Calculated properties

At the r2SCAN, with the LDA for the positron level, Ir2Mo (Pnma) (vacancy: Ir1) (remark: may be too large) shows a share of the positron within 2 Å of the missing Ir1 of 92 %.